DFT results

We ran PBEsol on rescaled r2SCAN geometries on a free-standing (100) slab, 2.31 nm thick, of iridium (Ir) (Fm-3m) (12 atomic layers, 300 K, current along [011]) (remark: not checked against measurements) and found that its ballistic conductance per width (Fermi level shifted by -0.2 eV) is 47.0 G₀/nm, its ballistic conductance per width (Fermi level shifted by -0.1 eV) is 46.8 G₀/nm, its ballistic conductance per width (Fermi level shifted by +0.1 eV) is 50.8 G₀/nm and its ballistic conductance per width (Fermi level shifted by +0.2 eV) is 50.7 G₀/nm.